[HSEsol+SOC] YSc5Ga2O2 (space group Amm2) (remark: doubtful: it includes the strain energy of another functional's geometry): formation energy referenced to the Cmcm phases of Y3GaO and Sc3GaO = 29.75 meV/atom